Calculations on Rb3LaBi2S6 (C2/m, No. 12) with r²SCAN+rVV10 yield a calculated min. direct gap of 2.57 eV and a calculated E_g (with SOC) of 1.98 eV.